## hexagonal pentatitanium trisilicide in P63/mcm, B interstitial migration
r2SCAN+rVV10 on rescaled r2SCAN geometries results
remark: not checked against measurements
migration energy Em along [001] excluding zero-point energy: 2.90 eV
energy barrier for [001] diffusion with zero-point vibrational energy from r2SCAN: 2.87 eV

## m-zirconium(IV) oxide, Si substituting for Zr, neutral, Si relaxed off-center, defect concentration 1 × 10²⁰ cm⁻³, directionally averaged
HSE06 (partly with r2SCAN force constants) + T-matrix and Boltzmann transport results
remark: the same calculation in r2SCAN missed its lab check; the host's anharmonic force constants fit less well than usual
lattice thermal conductivity at room temperature with a boundary scattering length of 20 nm: 4.30 W m⁻¹ K⁻¹
lattice thermal conductivity at room temperature with a boundary scattering length of 100 nm: 5.98 W m⁻¹ K⁻¹
lattice thermal conductivity at room temperature with a boundary scattering length of 1000 nm: 7.76 W m⁻¹ K⁻¹

## amorphous mixed oxide of indium, gallium and zinc in the atomic proportions 3:1:1, O atom (bonded to 1 In and 2 Ga; 2.56 Å from the defect) at interstitial H (charge -1; as a hydroxyl; nearest metals Ga at 2.4 Å, Zn at 2.5 Å, In at 2.6 Å, In at 2.8 Å and In at 2.9 Å)
HSE06 on r2SCAN geometries results
remark: such values missed their lab check; a learned potential made the glass; it may ionize in a larger cell; metals trap two of the electrons, and in HSE06 such forms are almost never as stable as charge +1; includes a lasting rearrangement of the glass
¹⁷O QCC (C_Q): 6.29 MHz

## oxidation of GeH3-H at the Ge-H bond by aqueous H2O2 in the presence of HCl, extra explicit H2O: 3, etchant: 1 M and preassociated, oxidation: single-step
r2SCAN-D4/SMD//B3LYP-D4 results
remark: this method missed its lab check
reactant-complex free energy at 25 °C, referenced to the free reactants: 23.4 kJ/mol
Gibbs free energy of the transition state (Ge–O and H–O formation, Ge–H and O–O cleavage) relative to the separated reactants at 25 °C: 77.5 kJ/mol
product-complex free energy at 25 °C, referenced to the free reactants: -358.3 kJ/mol

## Ru(0001) (clean), band of the skeletal bend at CH bonded to two C and two Ru (mixed with the skeletal bend at CH bonded to two C and Ru; Ru-C stretch of CH bonded to two C and Ru; one mode per cell) at the reacting site before the step C5H5* → C5H4* + H* (earlier: Cp is adsorbed alone), supercell cross-section 1.0 nm²
r2SCAN+rVV10 results
remark: not checked against measurements
IR band intensity per simulation cell (electric field along the surface normal): 0.0 km/mol

## amorphous mixed oxide of indium, gallium and zinc in the atomic proportions 3:2:1, O atom (bonded to 2 Ga and 1 Zn; 3.32 Å from the defect) at an O vacancy (charge +2; the missing O was bonded to 2 In, 1 Ga and 1 Zn; nearest metals Ga at 2.0 Å, In at 2.1 Å, Zn at 2.2 Å, In at 2.2 Å and In at 3.4 Å)
LAK on r2SCAN geometries results
remark: such values missed their lab check; a learned potential made the glass
¹⁷O QCC (C_Q): 5.27 MHz

## a single Ti adatom at a close-packed step of Ag(100)
transition-state theory on RPBE with r2SCAN+rVV10's prefactor results
remark: the same calculation in r2SCAN+rVV10 missed its lab check on barriers; the adatom is metastable, as it's lower once it enters or rearranges the surface; the prefactor is assumed, and may be tenfold off; only a scale, as the barrier is under 3 kT
step-edge exchange rate per path for adatom descent at 400 °C: 2.6e+11 s⁻¹

## hydroxyl-covered monoclinic HfO2(-111) with OH densities of 2.3 nm⁻² (terminal) and 2.3 nm⁻² (bridging), surface O atom (bonded to 3 Hf, and to Sn of the adsorbate; 1.3 Å below the adsorbate-free surface's top heavy atom) beside the adsorbed product of the step O-Sn(NMe2)3* + H2O → O-Sn(NMe2)2(OH)* + HNMe2 (earlier: Sn(NMe2)4 binds at O-H and loses NMe2 as HNMe2), areal coverage of 0.76 per square nanometer
HSE06 ΔSCF on r2SCAN+rVV10 geometries results
remark: its lab check passed, but had no case like this; the product may have lower forms
BE(O 1s) relative to E_vac of the surface prior to adsorption (single-line experimental calibration): 535.14 eV
ΔEB(O 1s) relative to the substrate line: -0.05 eV